DFT results

According to PBEsol, the (110) surface of CoAgAl (space group I4mm) (8.2 Å film) has a surface energy of 1.74 J/m².
According to PET-OMat-S (machine-learned potential), AsCuHfSi(100) surface (space group P4/nmm, No. 129) (3.6 Å slab) has a surface energy of 1.29 J/m².
At the r²SCAN level, the (110) surface plane of hafnium zirconium titanium nitride (HfZr2Ti2N5) (space group I4mm, No. 107) (4.4 Å slab) (remark: doubtful: it includes the strain energy of another functional's geometry) shows a surface energy of 1.50 J/m².
At the r²SCAN level, the (100) surface plane of Ta-Nb-Pd compound TaNbPd (space group P4/nmm, No. 129) (4.9 Å slab) shows a surface energy of 2.61 J/m².
According to EAM (force field), the (010) surface of WPt3Ni (space group C2/c) (13.7 Å film) has a surface energy of 2.66 J/m².
According to HSEsol, the (001) surface plane of Pd-Ag-Zn compound Pd8AgZn2 (space group Immm, No. 71) (11.9 Å slab) (remark: doubtful: it includes the strain energy of another functional's geometry) has a surface energy of 1.70 J/m².
At the HSEsol+SOC level, the (110) surface of Cs2KInCl6 (space group Fm-3m) (7.7 Å film) (remark: doubtful: it includes the strain energy of another functional's geometry) shows a surface energy of 0.15 J/m².
According to PET-MAD-S 1.6 (machine-learned potential), the (101) surface plane of hafnium molybdenum silicide (HfMoSi4) (space group P4/mmm, No. 123) (12.0 Å slab) has a surface energy of 1.91 J/m².
According to PET-OMAD-S (machine-learned potential), the (110) surface plane of Sc-Zr compound Sc4Zr (space group I4/m, No. 87) (10.1 Å slab) has a surface energy of 1.34 J/m².
At the MS1 level, Al4AsInSb4(11-20) surface (space group R3m, No. 160) (4.3 Å slab) (remark: doubtful: it includes the strain energy of another functional's geometry) shows a surface energy of 0.48 J/m².
At the PET-OMAD-S (machine-learned potential) level, the (100) surface plane of Hf-Pt compound HfPt2 (space group I4/mmm, No. 139) (8.6 Å slab) shows a surface energy of 2.32 J/m².
According to r²SCAN, the (110) surface plane of Ti-Mo-Mn compound Ti2MoMn3 (space group P4/mmm, No. 123) (4.2 Å slab) (remark: doubtful) has a surface energy of 2.18 J/m².
At the PBEsol level, NOSc2(010) surface (space group C2/c, No. 15) (12.5 Å slab) shows a surface energy of 2.56 J/m².
According to MACE-MPA-0 (machine-learned potential), the (11-20) surface plane of tungsten molybdenum chromium carbide (WMoCrC3) (space group P3m1, No. 156) (8.5 Å slab) has a surface energy of 3.23 J/m².
At the HSE06 level, the (100) surface plane of niobium nickel arsenide (NbNiAs) (space group Pnma, No. 62) (9.4 Å slab) (remark: doubtful: it includes the strain energy of another functional's geometry) shows a surface energy of 2.48 J/m².
At the r²SCAN level, HRbS(100) surface (space group Cmcm, No. 63) (4.9 Å slab) shows a surface energy of 0.19 J/m².